compound, system, method, remark, ΔH(298 K) relative to separated reactants [kJ/mol]
the reactant complex of the gas-phase insertion Ni(tmeda)Cl2 + SiCl2 → Ni(SiCl3)(tmeda)Cl, triplet; tmeda: tetramethylethylenediamine, ωB97M-V//ωB97X-D3(BJ), not checked against measurements, -90.7
product complex of the gas-phase protolysis Co(EtCp)2 + CH3OH → Co(CH3O)(EtCp) + EtCpH, doublet; EtCpH: 1-ethylcyclopentadiene, PBE0-D3(BJ)//ωB97X-D3(BJ), not checked against measurements, 48.2
post-reaction complex for the gas-phase ligand metathesis RuHCl3 + AlH3 → RuH2Cl2 + AlH2Cl, spin multiplicity 1, r2SCAN-D4//ωB97X-D3(BJ), not checked against measurements; a ground state's spin is unsure, -296.8
reactant adduct in the vapor-phase protolysis step W(OH)2Cl4 + H2O → W(OH)3Cl3 + HCl, spin multiplicity 1, ωB97M-V//ωB97X-D3(BJ), not checked against measurements, -49.6
initial complex of RuCl2(CO)3 with Al(CH3)3 on the gas-phase ligand-exchange pathway to Ru(CH3)Cl(CO)3 + Al(CH3)2Cl, spin multiplicity 1, ωB97M-V//ωB97X-D3(BJ), not checked against measurements, -54.7
initial complex of NbH2F3 with AlH3 on the gas-phase ligand-exchange pathway to NbH3F2 + AlH2F, spin multiplicity 1, r2SCAN-D4//ωB97X-D3(BJ), not checked against measurements, -140.4
the reactant complex of the gas-phase protolysis TaCl4F + HF → TaCl3F2 + HCl, singlet, r2SCAN-D4//ωB97X-D3(BJ), not checked against measurements, -32.2
the reactant complex of the gas-phase protolysis TaBr5 + H2O2 → Ta(OOH)Br4 + HBr, singlet, r2SCAN-D4//ωB97X-D3(BJ), not checked against measurements, -66.0
the product complex of the gas-phase ligand exchange Ru(acac)2(CO)2 + Al(CH3)2Cl → Ru(acac)Cl(CO)2 + Al(acac)(CH3)2, singlet; acac: acetylacetonate, PBE0-D3(BJ)//ωB97X-D3(BJ), not checked against measurements, -104.2
reactant adduct in the vapor-phase protolysis step ScCl3 + PH3 → Sc(PH2)Cl2 + HCl, spin multiplicity 1, PW6B95-D3(BJ)//ωB97X-D3(BJ), not checked against measurements, -86.7
post-reaction complex for the gas-phase ligand metathesis WO(CH3)F3 + Al(CH3)3 → WO(CH3)2F2 + Al(CH3)2F, spin multiplicity 1, PBE0-D3(BJ)//ωB97X-D3(BJ) (ωB97X-V for some structures), not checked against measurements, -159.2
reactant complex of the gas-phase abstraction Al(CH3CH(CH3)O)(CH3)2 + CF3 → Al(CH3CH(CH2)O)(CH3)2 + CHF3, total electron spin 1/2, PBE0-D3(BJ)//ωB97X-D3(BJ), not checked against measurements, -12.4
initial complex of Rh(CH3)Cl2 with Al(CH3)3 on the gas-phase ligand-exchange pathway to Rh(CH3)2Cl + Al(CH3)2Cl, triplet electronic state, PW6B95-D3(BJ)//ωB97X-D3(BJ), not checked against measurements, -58.1
the product complex of the gas-phase protolysis IrF6 + CH3C(O)OH → Ir(CH3C(O)O)F5 + HF, quartet, r2SCAN-D4//ωB97X-D3(BJ), not checked against measurements; strong spin-orbit coupling is left out, 17.5
reactant-side complex in the gas-phase protolytic ligand exchange InCl3 + CH3C(O)OH → In(CH3C(O)O)Cl2 + HCl, spin multiplicity 1, PW6B95-D3(BJ)//ωB97X-D3(BJ), not checked against measurements, -99.9
reactant complex of the gas-phase reaction Hf(CH3O)3Cp + cyclo[NHSiH2NHSiH2] → Hf(NHSiH2NHSiH2OCH3)(CH3O)2Cp, singlet; second reactant: a molecular model of a silazane ring of two Si; surface modeled: silicon nitride, PW6B95-D3(BJ)//ωB97X-D3(BJ), not checked against measurements; a structure keeps a stray imaginary mode, -31.8
reactant adduct in the vapor-phase protolysis step PtF6 + HBr → PtBrF5 + HF, triplet electronic state, PW6B95-D3(BJ)//ωB97X-D3(BJ), not checked against measurements; strong spin-orbit coupling is left out, -45.5
an intermediate of the gas-phase ligand exchange WBr5 + AlH(CH3)2 → WHBr4 + Al(CH3)2Br, "doublet, with both the old and the new bonds, off the path", ωB97M-V//ωB97X-D3(BJ) (ωB97X-V for some structures), not checked against measurements; strong spin-orbit coupling is left out, -160.7
post-reaction complex for the gas-phase ligand metathesis Nb(CH3)2Cl3 + Al(CH3)3 → Nb(CH3)3Cl2 + Al(CH3)2Cl, spin multiplicity 1, r2SCAN-D4//ωB97X-D3(BJ), not checked against measurements, -70.9
reactant-side complex along the gas-phase abstraction path from ScBr3 + SiCl3 to ScBr2 + SiBrCl3, total electron spin 1/2, PBE0-D3(BJ)//ωB97X-D3(BJ), not checked against measurements, -73.0
post-reaction complex for the gas-phase ligand metathesis Mo(CH3)Cl3 + Al(CH3)3 → Mo(CH3)2Cl2 + Al(CH3)2Cl, triplet electronic state, ωB97M-V//ωB97X-D3(BJ), not checked against measurements, -138.8
the reactant complex of the gas-phase ligand exchange ReF6 + AlCl3 → ReClF5 + AlCl2F, doublet, PW6B95-D3(BJ)//ωB97X-D3(BJ), not checked against measurements; strong spin-orbit coupling is left out, -44.1
precursor complex for the gas-phase IrCl(CO)3 + SiF2 → Ir(SiClF2)(CO)3 insertion, spin multiplicity 1, ωB97M-V//ωB97X-D3(BJ), not checked against measurements, -76.9
post-reaction complex for the gas-phase ligand metathesis Ti(CH3)2Br2 + Al(CH3)3 → Ti(CH3)3Br + Al(CH3)2Br, spin multiplicity 1, PW6B95-D3(BJ)//ωB97X-D3(BJ), not checked against measurements, -52.3